Relaxed structures from a DFT study of interstitial Ru at the perfect 60° dislocation in Si (Fd-3m)

They can include metastable forms and reference structures, such as a clean host or a free molecule. Learned potentials proposed many of the starting structures, and made any amorphous part.

The defect in the dipole's cell (RuSi576), relaxed in r2SCAN:
577
Lattice="18.2425 -18.9558 -1.0481 21.6862 18.9558 0.6063 0 0 15.3992" pbc="T T T"
Si 23.839 -0.401 -0.194
Si 25.985 0.44 -0.214
Si 17.629 -2.759 -0.062
Si 19.847 -16.204 0.027
Si 22.124 -15.404 0.032
Si 22.261 -5.925 0.047
Si 15.478 -3.592 0.008
Si 22.106 -3.56 -0.038
Si 24.314 -2.741 -0.021
Si 15.468 -15.423 0.066
Si 15.639 -13.072 0.144
Si 22.278 -13.034 0.075
Si 24.551 -12.272 0.112
Si 17.846 -12.246 0.094
Si 17.892 -9.886 0.111
Si 24.596 -9.877 0.108
Si 20.103 -9.084 0.084
Si 20.05 -6.721 0.051
Si 26.843 -6.65 0.115
Si 15.643 -5.943 0.09
Si 29.095 -3.303 0.121
Si 11.296 -3.175 0.146
Si 13.544 -9.136 0.184
Si 26.852 -9.077 0.164
Si 13.501 -6.82 0.151
Si 29.096 -5.76 0.174
Si 31.532 -2.608 0.313
Si 10.889 -0.927 0.333
Si 11.336 -9.839 0.369
Si 32.238 -0.281 0.379
Si 9.125 -6.137 0.489
Si 38.772 -0.418 0.497
Si 34.507 0.419 0.488
Si 6.912 -6.783 0.608
Si 9.14 -3.852 0.59
Si 4.986 -2.75 0.758
Si 34.923 2.754 0.751
Si 33.023 6.821 0.917
Si 5.429 -0.414 0.97
Si 7.704 0.31 1.04
Si 1.133 0.413 0.97
Si 30.78 3.868 0.97
Si 30.818 6.156 1.018
Si 29.069 0.906 1.131
Si 8.402 2.617 1.134
Si 28.598 9.867 1.147
Si 10.845 3.286 1.341
Si 10.844 5.739 1.295
Si 26.441 6.822 1.341
Si 13.088 9.053 1.309
Si 26.398 9.139 1.312
Si 24.3 13.066 1.35
Si 28.63 3.147 1.362
Si 17.683 5.909 1.429
Si 24.301 5.935 1.396
Si 13.097 6.629 1.357
Si 19.893 6.71 1.43
Si 19.838 9.074 1.397
Si 15.345 9.853 1.369
Si 22.05 9.878 1.376
Si 15.389 12.247 1.361
Si 22.093 12.239 1.392
Si 17.657 13.028 1.402
Si 17.813 15.402 1.443
Si 24.451 15.418 1.418
Si 15.63 2.724 1.493
Si 22.315 2.747 1.54
Si 17.839 3.545 1.513
Si 24.465 3.582 1.475
Si 20.104 16.193 1.467
Si 13.976 -0.456 1.673
Si 20.544 -0.414 1.718
Si 27.199 -0.295 1.737
Si 16.115 0.388 1.66
Si 22.721 0.404 1.721
Si 18.754 -15.396 1.947
Si 18.756 -3.567 1.879
Si 25.544 -3.5 1.934
Si 14.376 -2.805 1.928
Si 20.94 -2.762 1.865
Si 16.512 -16.231 1.968
Si 18.932 -13.037 2.007
Si 21.171 -12.238 2
Si 21.221 -9.87 2.008
Si 16.797 -9.094 2.041
Si 23.459 -9.081 2.022
Si 16.738 -6.741 2.015
Si 23.421 -6.702 1.982
Si 18.922 -5.927 1.968
Si 25.655 -5.885 2.017
Si 27.786 -2.612 1.985
Si 14.579 -12.255 2.078
Si 14.613 -9.919 2.103
Si 27.976 -9.924 2.107
Si 30.229 -6.621 2.124
Si 12.433 -6.182 2.13
Si 12.362 -3.9 2.051
Si 32.516 -5.873 2.224
Si 31.188 0.707 2.234
Si 10.231 -9.14 2.329
Si 32.632 -3.48 2.251
Si 34.978 -2.749 2.333
Si 10.225 -6.844 2.381
Si 35.491 -0.414 2.416
Si 37.761 0.388 2.448
Si 5.864 -5.967 2.559
Si 8.12 -2.948 2.55
Si 5.935 -3.639 2.652
Si 33.964 3.623 2.708
Si 10.843 -0.893 2.778
Si 31.769 2.919 2.793
Si 34.059 5.954 2.792
Si 2.178 -0.398 2.896
Si 4.471 0.404 2.938
Si 8.564 -0.667 2.961
Si 4.961 2.739 3.002
Si 29.715 6.833 2.997
Si 29.697 9.137 3.048
Si 7.306 3.463 3.064
Si 7.423 5.854 3.094
Si 27.55 6.05 3.247
Si 9.711 6.596 3.196
Si 11.964 9.9 3.214
Si 25.311 9.935 3.233
Si 12.155 2.623 3.321
Si 14.291 5.873 3.303
Si 16.527 6.686 3.341
Si 23.197 6.727 3.322
Si 16.486 9.064 3.302
Si 23.139 9.082 3.296
Si 18.721 9.862 3.32
Si 18.768 12.233 3.325
Si 25.342 12.261 3.263
Si 21.01 13.032 3.327
Si 25.554 2.793 3.423
Si 14.403 3.491 3.382
Si 21.187 3.558 3.45
Si 27.636 3.725 3.385
Si 21.013 5.917 3.363
Si 21.179 15.394 3.383
Si 23.425 16.219 3.371
Si 12.692 0.305 3.502
Si 19.003 2.746 3.46
Si 17.224 -0.424 3.625
Si 19.388 0.398 3.614
Si 23.924 -0.395 3.668
Si 26.09 0.482 3.661
Si 22.108 -3.557 3.81
Si 17.634 -2.767 3.793
Si 24.323 -2.743 3.829
Si 19.813 -16.197 3.863
Si 15.468 -15.429 3.908
Si 22.101 -15.397 3.873
Si 22.272 -13.032 3.922
Si 17.841 -12.251 3.941
Si 20.101 -9.086 3.931
Si 20.05 -6.721 3.896
Si 15.64 -5.955 3.944
Si 22.262 -5.925 3.894
Si 15.488 -3.601 3.852
Si 11.218 -2.993 3.861
Si 15.631 -13.075 3.981
Si 24.546 -12.27 3.959
Si 17.889 -9.89 3.959
Si 24.593 -9.877 3.955
Si 26.849 -9.08 4.012
Si 26.838 -6.655 3.964
Si 29.088 -5.769 4.02
Si 29.077 -3.319 3.965
Si 13.544 -9.179 4.062
Si 13.511 -6.869 4.055
Si 11.338 -9.9 4.211
Si 31.501 -2.649 4.167
Si 32.059 -0.314 4.177
Si 9.132 -6.085 4.331
Si 34.399 0.413 4.314
Si 9.131 -3.789 4.418
Si 38.793 -0.427 4.362
Si 6.922 -6.761 4.455
Si 5.008 -2.749 4.624
Si 34.928 2.735 4.596
Si 1.123 0.418 4.817
Si 30.8 3.781 4.782
Si 33.018 6.746 4.754
Si 5.527 -0.424 4.86
Si 30.807 6.079 4.877
Si 7.874 0.29 4.978
Si 8.44 2.624 4.994
Si 28.604 9.884 5.001
Si 10.851 5.745 5.148
Si 26.432 6.853 5.142
Si 26.397 9.165 5.136
Si 10.863 3.295 5.199
Si 24.302 5.941 5.245
Si 13.102 6.633 5.206
Si 13.091 9.057 5.158
Si 19.837 9.075 5.25
Si 15.346 9.857 5.213
Si 22.049 9.879 5.228
Si 22.093 12.241 5.246
Si 15.39 12.25 5.204
Si 24.304 13.064 5.212
Si 15.619 2.723 5.341
Si 28.712 2.991 5.33
Si 24.464 3.587 5.344
Si 17.681 5.904 5.281
Si 19.892 6.708 5.284
Si 17.662 13.02 5.253
Si 17.825 15.388 5.301
Si 24.464 15.419 5.282
Si 20.108 16.187 5.319
Si 22.314 2.753 5.391
Si 17.836 3.537 5.364
Si 13.846 -0.503 5.496
Si 20.548 -0.417 5.548
Si 16.014 0.375 5.495
Si 22.71 0.407 5.537
Si 18.76 -3.573 5.731
Si 20.942 -2.764 5.713
Si 27.225 -0.335 5.652
Si 16.496 -16.233 5.821
Si 18.744 -15.404 5.802
Si 23.413 -6.71 5.833
Si 18.929 -5.931 5.818
Si 12.29 -3.736 5.813
Si 25.534 -3.516 5.787
Si 14.378 -2.811 5.764
Si 27.78 -2.65 5.841
Si 18.922 -13.044 5.857
Si 14.592 -12.275 5.932
Si 21.164 -12.244 5.85
Si 21.215 -9.876 5.857
Si 16.8 -9.096 5.891
Si 23.454 -9.09 5.872
Si 16.745 -6.741 5.865
Si 12.386 -6.061 5.944
Si 25.647 -5.898 5.869
Si 14.628 -9.949 5.962
Si 27.975 -9.923 5.956
Si 30.226 -6.623 5.973
Si 32.517 -5.888 6.071
Si 32.635 -3.502 6.097
Si 10.241 -9.14 6.157
Si 10.219 -6.837 6.212
Si 34.975 -2.76 6.181
Si 35.447 -0.421 6.237
Si 31.349 0.636 6.186
Si 37.736 0.385 6.284
Si 5.879 -5.958 6.413
Si 8.18 -2.944 6.425
Si 29.068 0.872 6.357
Si 5.977 -3.627 6.515
Si 31.82 2.909 6.629
Si 34.002 3.617 6.572
Si 34.073 5.946 6.647
Si 2.156 -0.393 6.731
Si 4.43 0.416 6.749
Si 4.956 2.745 6.833
Si 29.72 6.827 6.841
Si 8.765 -0.722 6.919
Si 7.303 3.477 6.898
Si 7.42 5.863 6.937
Si 29.709 9.133 6.892
Si 9.71 6.6 7.043
Si 27.51 6.168 7.07
Si 16.483 9.062 7.148
Si 23.143 9.085 7.147
Si 11.963 9.899 7.063
Si 25.327 9.91 7.092
Si 25.359 12.248 7.117
Si 12.158 2.591 7.179
Si 14.399 3.481 7.235
Si 27.609 3.887 7.169
Si 14.287 5.865 7.154
Si 21.021 5.915 7.214
Si 16.522 6.683 7.189
Si 23.206 6.731 7.174
Si 18.717 9.862 7.173
Si 18.764 12.232 7.182
Si 21.004 13.03 7.179
Si 21.169 15.391 7.237
Si 23.408 16.225 7.215
Si 19.005 2.745 7.311
Si 25.587 2.789 7.269
Si 21.19 3.555 7.304
Si 17.224 -0.42 7.443
Si 12.755 0.278 7.425
Si 19.401 0.398 7.449
Si 23.805 -0.41 7.503
Si 25.941 0.427 7.485
Si 17.627 -2.762 7.637
Si 19.836 -16.204 7.703
Si 22.117 -15.405 7.718
Si 20.045 -6.726 7.749
Si 22.256 -5.931 7.744
Si 15.478 -3.597 7.707
Si 22.1 -3.566 7.659
Si 24.306 -2.746 7.675
Si 15.458 -15.438 7.775
Si 15.628 -13.086 7.844
Si 22.275 -13.036 7.771
Si 17.837 -12.255 7.793
Si 24.549 -12.275 7.81
Si 17.886 -9.894 7.81
Si 24.593 -9.881 7.805
Si 20.098 -9.09 7.782
Si 13.499 -6.831 7.85
Si 26.838 -6.659 7.814
Si 15.641 -5.949 7.788
Si 29.084 -3.321 7.821
Si 11.296 -3.175 7.844
Si 13.542 -9.15 7.883
Si 26.849 -9.084 7.862
Si 29.089 -5.773 7.874
Si 31.527 -2.675 8.019
Si 10.89 -0.926 8.031
Si 11.341 -9.875 8.052
Si 32.199 -0.373 8.089
Si 9.125 -6.135 8.185
Si 38.766 -0.42 8.219
Si 34.467 0.383 8.198
Si 6.912 -6.783 8.307
Si 9.14 -3.851 8.289
Si 4.984 -2.747 8.457
Si 34.92 2.712 8.48
Si 30.87 3.795 8.626
Si 33.028 6.775 8.591
Si 5.429 -0.412 8.669
Si 7.705 0.311 8.739
Si 1.128 0.412 8.677
Si 30.828 6.093 8.727
Si 28.988 0.867 8.782
Si 8.401 2.618 8.832
Si 28.599 9.867 8.845
Si 10.845 3.285 9.039
Si 10.843 5.738 8.993
Si 26.448 6.818 9.046
Si 13.088 9.051 9.006
Si 26.4 9.136 9.013
Si 24.298 13.068 9.05
Si 28.691 3.129 9.068
Si 17.682 5.91 9.128
Si 24.305 5.935 9.099
Si 13.097 6.627 9.054
Si 19.892 6.71 9.13
Si 19.837 9.074 9.098
Si 15.346 9.848 9.062
Si 22.048 9.879 9.076
Si 15.389 12.239 9.054
Si 22.091 12.239 9.094
Si 17.656 13.027 9.11
Si 24.45 15.419 9.118
Si 15.629 2.724 9.193
Si 22.324 2.747 9.245
Si 17.838 3.545 9.212
Si 24.478 3.582 9.181
Si 17.81 15.401 9.168
Si 20.101 16.191 9.175
Si 13.978 -0.457 9.373
Si 20.542 -0.414 9.423
Si 27.14 -0.322 9.432
Si 16.117 0.387 9.36
Si 22.718 0.403 9.429
Si 16.559 -16.243 9.641
Si 18.784 -15.397 9.637
Si 18.756 -3.568 9.578
Si 25.531 -3.513 9.63
Si 14.377 -2.806 9.626
Si 20.941 -2.762 9.564
Si 18.934 -13.036 9.703
Si 21.172 -12.238 9.697
Si 21.22 -9.871 9.705
Si 16.796 -9.097 9.741
Si 23.456 -9.086 9.72
Si 16.737 -6.743 9.714
Si 23.415 -6.708 9.68
Si 18.922 -5.928 9.667
Si 25.647 -5.898 9.715
Si 12.363 -3.902 9.748
Si 27.767 -2.633 9.681
Si 14.569 -12.267 9.777
Si 14.612 -9.927 9.804
Si 27.972 -9.932 9.806
Si 30.222 -6.638 9.823
Si 12.435 -6.183 9.826
Si 32.516 -5.909 9.922
Si 31.051 0.558 9.893
Si 10.237 -9.149 10.011
Si 32.621 -3.532 9.959
Si 10.228 -6.851 10.07
Si 34.958 -2.738 10.054
Si 8.121 -2.948 10.249
Si 35.425 -0.383 10.158
Si 37.727 0.39 10.161
Si 5.863 -5.964 10.255
Si 5.935 -3.637 10.35
Si 10.844 -0.894 10.476
Si 31.718 2.727 10.467
Si 34.005 3.617 10.455
Si 34.042 5.944 10.492
Si 2.181 -0.398 10.597
Si 4.472 0.404 10.637
Si 8.565 -0.667 10.66
Si 4.955 2.739 10.695
Si 29.73 6.829 10.686
Si 29.702 9.133 10.74
Si 7.301 3.461 10.76
Si 7.42 5.851 10.792
Si 27.566 6.042 10.948
Si 9.709 6.59 10.894
Si 11.961 9.889 10.912
Si 25.31 9.936 10.93
Si 12.153 2.623 11.02
Si 14.29 5.873 11.002
Si 16.525 6.688 11.041
Si 23.196 6.727 11.02
Si 16.483 9.067 11.002
Si 23.138 9.082 10.995
Si 18.72 9.861 11.022
Si 18.767 12.231 11.03
Si 25.342 12.262 10.961
Si 21.008 13.031 11.029
Si 25.582 2.797 11.125
Si 14.401 3.491 11.081
Si 21.185 3.558 11.147
Si 27.679 3.718 11.088
Si 21.012 5.917 11.062
Si 21.179 15.393 11.087
Si 23.425 16.22 11.071
Si 12.692 0.305 11.201
Si 19.002 2.747 11.159
Si 17.225 -0.423 11.328
Si 19.389 0.4 11.319
Si 23.93 -0.391 11.377
Si 26.098 0.484 11.375
Si 22.111 -3.553 11.51
Si 17.636 -2.765 11.493
Si 24.325 -2.741 11.529
Si 19.826 -16.2 11.564
Si 15.664 -15.386 11.618
Si 22.106 -15.4 11.572
Si 22.27 -13.035 11.621
Si 17.865 -12.229 11.642
Si 20.111 -9.077 11.63
Si 20.054 -6.714 11.596
Si 15.642 -5.952 11.643
Si 22.266 -5.92 11.593
Si 15.489 -3.599 11.551
Si 11.219 -2.995 11.558
Si 15.655 -13.033 11.685
Si 24.542 -12.276 11.658
Si 17.9 -9.873 11.659
Si 24.586 -9.887 11.654
Si 26.839 -9.097 11.712
Si 26.82 -6.681 11.663
Si 29.062 -5.81 11.719
Si 29.029 -3.383 11.663
Si 13.546 -9.174 11.76
Si 13.513 -6.865 11.753
Si 31.953 -0.493 11.819
Si 11.336 -9.883 11.904
Si 31.418 -2.778 11.858
Si 9.134 -6.09 12.024
Si 34.176 0.365 12.01
Si 6.922 -6.757 12.149
Si 9.133 -3.793 12.114
Si 38.788 -0.423 12.058
Si 5.01 -2.749 12.323
Si 35.146 3.027 12.374
Si 30.782 3.795 12.39
Si 33.024 6.77 12.448
Si 1.121 0.417 12.514
Ru 32.936 2.403 12.467
Si 5.53 -0.424 12.559
Si 30.82 6.09 12.574
Si 7.875 0.289 12.677
Si 8.435 2.623 12.693
Si 28.603 9.89 12.689
Si 10.849 5.743 12.848
Si 26.434 6.853 12.834
Si 26.398 9.165 12.83
Si 10.86 3.294 12.899
Si 24.303 5.942 12.941
Si 13.1 6.631 12.907
Si 13.089 9.054 12.859
Si 19.837 9.073 12.949
Si 15.345 9.853 12.919
Si 22.049 9.878 12.927
Si 15.388 12.245 12.913
Si 22.094 12.24 12.945
Si 24.305 13.064 12.911
Si 15.617 2.724 13.04
Si 24.462 3.588 13.032
Si 17.678 5.906 12.98
Si 19.89 6.707 12.982
Si 17.657 13.021 12.956
Si 17.819 15.39 13.004
Si 24.467 15.419 12.981
Si 20.103 16.19 13.019
Si 22.313 2.754 13.085
Si 28.737 2.974 13.065
Si 17.833 3.539 13.062
Si 13.845 -0.502 13.196
Si 16.012 0.376 13.195
Si 22.72 0.41 13.244
Si 20.556 -0.412 13.253
Si 18.764 -3.566 13.432
Si 20.947 -2.759 13.414
Si 27.285 -0.314 13.355
Si 18.792 -15.398 13.518
Si 23.416 -6.705 13.534
Si 18.936 -5.922 13.518
Si 12.29 -3.733 13.512
Si 25.537 -3.508 13.489
Si 14.379 -2.809 13.464
Si 27.783 -2.645 13.544
Si 16.563 -16.238 13.557
Si 18.935 -13.036 13.561
Si 14.611 -12.241 13.639
Si 21.172 -12.237 13.552
Si 21.221 -9.869 13.559
Si 16.812 -9.077 13.592
Si 23.458 -9.085 13.572
Si 16.752 -6.727 13.565
Si 12.386 -6.058 13.643
Si 25.65 -5.894 13.569
Si 14.642 -9.922 13.663
Si 27.973 -9.926 13.657
Si 30.223 -6.627 13.675
Si 32.514 -5.886 13.782
Si 32.621 -3.5 13.799
Si 31.446 0.666 13.789
Si 10.24 -9.134 13.857
Si 10.219 -6.832 13.911
Si 34.964 -2.734 13.868
Si 35.415 -0.376 13.888
Si 37.724 0.399 13.967
Si 5.881 -5.959 14.111
Si 8.182 -2.948 14.123
Si 29.155 0.878 14.087
Si 5.979 -3.628 14.214
Si 34.017 3.766 14.304
Si 2.159 -0.393 14.426
Si 4.432 0.415 14.448
Si 31.761 3.032 14.405
Si 34.075 6.055 14.37
Si 4.955 2.744 14.538
Si 29.714 6.848 14.524
Si 8.765 -0.724 14.618
Si 7.301 3.476 14.601
Si 7.419 5.862 14.638
Si 29.705 9.15 14.582
Si 9.71 6.598 14.744
Si 27.509 6.176 14.765
Si 23.144 9.085 14.845
Si 11.962 9.896 14.765
Si 25.328 9.91 14.787
Si 25.361 12.248 14.815
Si 12.156 2.592 14.879
Si 14.398 3.481 14.935
Si 27.585 3.895 14.856
Si 14.287 5.866 14.855
Si 21.02 5.915 14.912
Si 16.521 6.683 14.892
Si 23.204 6.731 14.87
Si 16.482 9.063 14.853
Si 18.718 9.859 14.872
Si 18.765 12.229 14.879
Si 21.005 13.029 14.877
Si 21.172 15.39 14.932
Si 23.411 16.224 14.913
Si 19.003 2.747 15.008
Si 25.573 2.791 14.957
Si 21.187 3.555 14.998
Si 17.223 -0.418 15.142
Si 12.753 0.278 15.125
Si 19.4 0.399 15.148
